When the aqueous equilibrium [Pd(C3H2O4)(H2O)2] + C3H2O4²⁻ ⇌ [Pd(C3H2O4)2]²⁻ + 2 H2O (ligand, in any protonation state: malonate) is calculated with LC-ωPBE-D3(BJ)/SMD//B3LYP-D4 with no outer waters (remark: the same calculation in ωB97M-V/SMD missed its lab check; the method's mean absolute error on like measurements is 10.4 log units), the log10 K_assoc at T = 25 °C is 16.2.
We ran PBE0-D3(BJ)/SMD//B3LYP-D4 with no outer waters on the aqueous equilibrium [Cu(C2H3O2)2]⁻ + C2H3O2⁻ ⇌ [Cu(C2H3O2)3]²⁻ (ligand, in any protonation state: acetate) (remark: the same calculation in ωB97M-V/SMD missed its lab check; the method's mean absolute error on like measurements is 10.0 log units) and found that its log10 K_assoc at T = 25 °C is -5.8.
When the reaction [Cd(C2H8N2)(H2O)4]²⁺ + C2H8N2 ⇌ [Cd(C2H8N2)2(H2O)2]²⁺ + 2 H2O in aqueous solution (ligand, in any protonation state: ethylenediamine) is calculated with LC-ωPBE-D3(BJ)/SMD//B3LYP-D4 with no outer waters (remark: the same calculation in ωB97M-V/SMD missed its lab check; the method's mean absolute error on like measurements is 10.4 log units), the log10 K_assoc at T = 25 °C is 11.6.
We ran r2SCAN-D4/SMD//B3LYP-D4 with no outer waters on [Y(C2H4NO2)(H2O)6]²⁺ + C2H4NO2⁻ = [Y(C2H4NO2)2(H2O)4]⁺ + 2 H2O (aqueous) (ligand, in any protonation state: glycinate) (remark: the same calculation in ωB97M-V/SMD missed its lab check; the method's mean absolute error on like measurements is 10.1 log units) and found that its log10 K_assoc at T = 25 °C is 9.7.
When [Sc(C2H5NO2)(OH)(H2O)4]²⁺ + C2H4NO2⁻ = [Sc(C2H4NO2)2(H2O)3]⁺ + 2 H2O (aqueous) (ligand, in any protonation state: glycinate) is calculated with LC-ωPBE-D3(BJ)/SMD//B3LYP-D4 with no outer waters (remark: the same calculation in ωB97M-V/SMD missed its lab check; the method's mean absolute error on like measurements is 10.4 log units), the log10 K_assoc at T = 25 °C is 13.4.
We ran ωB97M-V/SMD//B3LYP-D4 with no outer waters on the formation of [Ti(C2H5O7P2)(OH)(H2O)3]⁻ and 2 H2O from aqueous [Ti(H2O)6]³⁺ and C2H4O7P2⁴⁻ (ligand, in any protonation state: 1-hydroxyethane-1,1-diphosphonate) (remark: this method missed its lab check; the method's mean absolute error on like measurements is 9.3 log units) and found that its log10 K_assoc at T = 25 °C is 50.4 and its standard free energy of reaction (ΔG°_r, 25 °C) is -287.8 kJ mol⁻¹.
When Au(C3H4N2)(H2O)+ + C3H4N2 = Au(C3H4N2)2+ + H2O (aqueous) (ligand, in any protonation state: pyrazole) is calculated with r2SCAN-D4/SMD//B3LYP-D4 with 12 explicit outer waters (remark: the same calculation in ωB97M-V/SMD missed its lab check; the method's mean absolute error on like measurements is 2.9 log units), the log10 K_assoc at T = 25 °C is 8.4.
When [Bi(C2H3N3)(H2O)7]³⁺ + C2H3N3 ⇌ [Bi(C2H3N3)2(H2O)6]³⁺ + H2O in water (ligand, in any protonation state: 1,2,4-triazole) is calculated with LC-ωPBE-D3(BJ)/SMD//B3LYP-D4 with no outer waters (remark: the same calculation in ωB97M-V/SMD missed its lab check; the method's mean absolute error on like measurements is 10.4 log units), the log10 K_assoc at T = 25 °C is 0.9.
When the aqueous equilibrium [Pb(HO2)(H2O2)(OH)(H2O)] + HO2⁻ ⇌ [Pb(HO2)3]⁻ + 2 H2O (ligand, in any protonation state: peroxide) is calculated with PBE0-D3(BJ)/SMD//B3LYP-D4 with 12 explicit outer waters (remark: the same calculation in ωB97M-V/SMD missed its lab check; the method's mean absolute error on like measurements is 3.3 log units), the log10 K_assoc at T = 25 °C is 2.4.
We ran ωB97M-V/SMD//B3LYP-D4 with 12 explicit outer waters on the aqueous equilibrium [Ce(H2O)8]³⁺ + C6H6NO6³⁻ ⇌ [Ce(C6H6NO6)(H2O)5] + 3 H2O (ligand, in any protonation state: nitrilotriacetate) (remark: this method missed its lab check; the method's mean absolute error on like measurements is 2.5 log units) and found that its log10 K_assoc at T = 25 °C is 15.7 and its standard free energy of reaction (ΔG°_r, 25 °C) is -89.6 kJ mol⁻¹.
We ran PBE0-D3(BJ)/SMD//B3LYP-D4 with 12 explicit outer waters on the reaction [Mn(C2H7NO)(H2O)4]²⁺ + C2H7NO ⇌ [Mn(C2H7NO)2(H2O)2]²⁺ + 2 H2O in aqueous solution (ligand, in any protonation state: ethanolamine) (remark: the same calculation in ωB97M-V/SMD missed its lab check; the method's mean absolute error on like measurements is 3.3 log units; a structure keeps a stray imaginary mode) and found that its log10 K_assoc at T = 25 °C is 3.5.
We ran ωB97M-V/SMD//B3LYP-D4 with 12 explicit outer waters on the aqueous equilibrium [Zn(C6H5N3)(H2O)5]²⁺ + C6H5N3 ⇌ [Zn(C6H5N3)2(H2O)4]²⁺ + H2O (ligand, in any protonation state: benzotriazole) (remark: this method missed its lab check; the method's mean absolute error on like measurements is 2.5 log units; a structure keeps a stray imaginary mode) and found that its log10 K_assoc at T = 25 °C is 3.9 and its standard free energy of reaction (ΔG°_r, 25 °C) is -22.2 kJ mol⁻¹.